Calculated properties

hybrid DFT (HSE06) run on hexagonal lanthanum oxide, hydrogen–nitrogen complex (H_i–N_O), charge +1, spin 1/2, on the O site with 6 La at a mean 2.73 Å, about C1 symmetry, nucleus: La with 6 O at 2.31 to 2.79 Å and 1 N at 2.80 Å, 2.8 Å from the atom with the most spin (remark: this charge is never the stable one; the isotropic part lacks core polarization) finished: ¹³⁹La isotropic hyperfine coupling constant = 6.49 MHz, ¹³⁹La dipolar hyperfine term A_dip (A∥ = A_iso + 2A_dip) = 12.8 MHz